With r2SCAN+rVV10, we obtain for a single Cu adatom at a B step (with a triangular microfacet), with Mn in every second site of its edge, of Cu(111) (remark: this method missed its lab check on metal adatoms; the added element's arrangement is assumed) an adsorption energy at the step foot, relative to the free atom (negative = bound) of -3.816 eV.